With r2SCAN+D3(BJ), we obtain for Pt2SeS3 [P-3m1] an energy of mixing from PtS2 and PtSe2 in the P-3m1 structure of 2.961 meV/atom.